* Co2NiRh(100) surface (I4/mmm), film 3.6 angstroms in thickness: GGA-PBEsol work function 4.8 eV
* O4TiW, (110) film, ~7 Å slab cut parallel to the {100} planes of the tetragonal parent structure: WC (remark: doubtful) work function 4.6 eV
* Co2Ge2NiPd(11-20) surface (P3m1), film 8.0 angstroms in thickness: GGA-PBEsol work function 4.9 eV
* ordered Sr0.5Ca0.5AuGa(11-20) surface (P-3m1), film 9.1 angstroms in thickness: r²SCAN+SOC work function 3.3 eV